wurtzite Al0.67Sc0.33N with B on 8.33% of the cation sites, (0001) film at 0% biaxial strain, one quasi-random Al28Sc16B4N48 cell by DFT-LDA (remark: not checked against measurements) -> longitudinal wave velocity along the c axis at constant electric displacement 7.94 km/s
cubic Sc2O3 (Ia-3), substitutional F impurity at the O site (FO) by DD-RSH-CAM (remark: a charge may not be stable; this method missed its lab check on levels) -> ZPL energy for hole capture by the 0 charge state 6.38 eV, dFC (hole capture, initial charge state 0) 1.32 eV, mean phonon energy Eph for capture of a hole by the 0 charge state 63 meV, lower bound on the Huang–Rhys factor S for hole capture in charge state 0 20.9, classical nonradiative hole-trapping barrier (defect charge 0 before capture) 4.86 eV, vertical emission energy for radiative hole capture by the 0 state 5.06 eV
Au_ad on free-standing ML InSe by rev-vdW-DF2 -> stable defect charge q (EF = midgap) 1 e
MIM capacitor stack with an amorphous HfO2 dielectric and TiN(001) electrodes by DFT (PBEsol) (remark: one small model of the interface) -> Bader electrons gained by the electrode per unit interface area -0.62 per nm²